| crystal | symmetry | case | functional | remark | result |
|---|---|---|---|---|---|
| Si(100)-(2×1) with two H per dimer, one on each dimer atom | - | reaction MoOF4 → MoOF4* (in which the surface's Si-H bond parts), surface cell area 1.18 nm² | HSE06-D3(BJ)//r²SCAN+rVV10 | not checked against measurements; other bonds change too; the path was followed in a higher electronic state | adsorbed-product state energy with respect to the isolated reactants -1.58 eV |
| vacant O site near the boundary between non-crystalline HfO2 and non-crystalline InGaZn4O7 | - | site with 2 Ga and 2 Zn neighbors in amorphous InGaZn4O7, 5.1 Å away from interface 2 | r²SCAN | one site in one model; a metastable level in HSE06; the glass itself may hold the carrier; the defect moves or rebonds away from this site; the same calculation in HSE06 missed its lab check | Fermi level above the amorphous InGaZn4O7 VBM at which charge states +1 and 0 have equal formation energy 0.77 eV |
| wurtzite Al0.67Sc0.33N(0001) capacitor with Ti(0001) electrodes under short-circuit boundary conditions | - | 8 cation planes thick, ordered alloy with zigzag chains of the rarer cation, hcp Ti strained to fit the film, single domain, at the interface that the polarization points away from | r²SCAN+rVV10 | not checked against measurements; an electrode reconstructed; an interface reacted | d_int (last cation plane of the film to first plane of the electrode) 2.44 Å; rumpling of the electrode's first atomic plane 1.85 Å; areal Bader charge density of the nearer half of the electrode 20.48 e/nm²; average net Bader charge of the outermost N in the film -1.81 e; z(outermost N) − z(outermost cations) in the film (z pointing outward) 3.19 Å |
| 4-formula-unit perovskite SrTiO3 cell containing 1 N and 1 F in place of O atoms | - | min-energy config. found, stress = 0, SG Pm | r²SCAN+rVV10 | not checked against measurements; functionals give different space groups | ⟨Sr–X⟩ bond length 2.739 Å; shortest nearest-neighbour bond length at Sr sites 2.576 Å; effective number of neighbours coordinating strontium 11.2; Δr_max(Sr) from the ideal site 0.09 Å; ⟨Ti–X⟩ bond length 1.947 Å; shortest nearest-neighbour bond length at Ti sites 1.822 Å |
| non-crystalline InGaZnO4 formed by cooling at 3 kelvin per picosecond | - | Ga atom (with a share of the trapped electrons; neighbours O at 1.83, 1.83 and 1.91 Å; nearest metal Zn at 2.57 Å; 1.46 Å from the defect) at an O vacancy (charge 0; the missing O was bonded to 2 In, 1 Ga and 1 Zn; nearest metals Ga at 1.5 Å, Zn at 1.8 Å, In at 2.0 Å, In at 2.5 Å and Zn at 3.3 Å) | HSE06 on r²SCAN geometries | such values missed their lab check; a learned potential made the glass; the sign means little, as η is near 1 | quadrupole interaction constant C_Q of the ⁷¹Ga nucleus 14.1 MHz; EFG tensor asymmetry 0.89 |
| Al vacancy on Al-terminated D513 Ni2Al3(0001) | - | bulk-truncated surface, most stable termination | PBEsol | the same calculation in r2SCAN missed its lab check on pure metals' adatoms; this ideal face wouldn't be stable in equilibrium | activation energy for migration 1.16 eV; activation energy for diffusion (formation + migration), stoichiometric crystal at 300 °C 2.77 eV |
| polar orthorhombic (Pca21) HfO2 with Sn on 18.8% of the cation sites | - | fully relaxed, one Hf26Sn6O64 SQS, lowest unconstrained polarization switching pathway found for 32 f.u. | r²SCAN+rVV10 | the saddle is unconfirmed | volume per cation at the transition state 34.89 Å3; calculated band-gap energy (at the transition state) 4.5 eV |
| the aqueous cleavage of the Sc-O bond of ScF2(H2O)-OSc(OH)2(H2O) (a cluster model of Sc2O3) by OH⁻ | - | 3 further explicit waters, etchant at 1 mol/L, hydrolysis | B3LYP-D4/C-PCM | this method missed its lab check; the metal has fewer neighbors than in many solids, so may react far more easily than its film; the metal may hold too few waters; ωB97M-V's barriers on metals are below measured ones; forms with a further bridge, which can be much lower, were left out | ΔG at 25 °C from the lower to the upper of the two points defining the ωB97M-V barrier 48.3 kJ/mol |
| amorphous Al2O3 with a surface F density of 7.2 nm⁻² | - | reaction MoOCl4 → MoOCl3* + Cl*, surface cell area 1.11 nm² | optB88-vdW//r²SCAN+rVV10 | r2SCAN+rVV10 missed its lab check on barriers; one patch of a glass that a learned potential made; the slab has a lower form | transition-state energy referenced to the reactants at infinite separation -0.69 eV |
| GaN with dual cation substitution by Zn (8.33%) and Hf (8.33%) in the layered-hexagonal (h-BN-type) phase, layers held planar | - | unstressed, disorder represented by a single Ga40Zn4Hf4N48 quasirandom cell | r²SCAN+rVV10 | - | V/N_cation 22.78 Å3; lattice parameter ratio c/a 1.409 |
| an extra Mo atom in organosilicate glass (SiCOH) with two methyl groups to three Si | - | mean over cells' lowest sites | DD-PBE0 on r²SCAN geometries | not checked against measurements; the glass is a bond-switching model | ε(+2/+1) − Ev 4.47 eV; ε(+1/0) − Ev 6.01 eV |
| La,Y-codoped polar orthorhombic (Pca2_1) Hf0.5Zr0.5O2 with La on 3.12% and Y on 3.12% of the cation sites and compensating vacancies on 1.56% of the O sites | - | unstressed, disorder represented by a single Hf15Zr15LaYO63 quasirandom cell | LDA | not checked against measurements | bulk modulus (Voigt–Reuss–Hill average) 217 GPa; polycrystalline shear modulus in the Hill approximation 106 GPa |
| the reaction CH3CH(CH3)NCHCHNC(CH3)CH3* → CH3CH(CH3)NCHCHNC(CH2)CH3* + H* on Al/Co-terminated CoAl(110) | - | - | r²SCAN+rVV10//rev-vdW-DF2 | not checked against measurements; the slab's lower magnetic state isn't used | energy of reaction with all species adsorbed separately -0.87 eV |
| the gas-phase reaction IrF5 → IrF4 + F | - | - | rev-vdW-DF2//PBE0-D3(BJ) | not checked against measurements | reaction enthalpy ΔrH at T = 298 K 231.9 kJ/mol |
| nickel monosilicide | Pnma, no. 62 | Ru_Ni | r²SCAN | not checked against measurements | ΔEf relative to the most stable Ru site (Ni-rich limit set by E_f = 0 for a native defect) 0.00 eV; ΔEf relative to the most stable Ru site (Si-rich limit set by E_f = 0 for a native defect) 0.00 eV; formation energy relative to the most stable Ru site, at the midpoint of the chemical potential range 0.00 eV |
| GaAs (F-43m) with Ge on 3.7% of the Ga sites (8.1×10²⁰ cm⁻³) | - | periodic array of neutral dopants, at the undoped r2SCAN lattice, no spin-orbit coupling | TASK on r²SCAN geometries | not checked against measurements; its carriers are neither clearly free nor bound | doping-induced valence band edge shift (aligned at the host cores) -0.033 eV; VBM spectral weight 100 %; Ge-projected weight of the valence-band edge 0.6 % |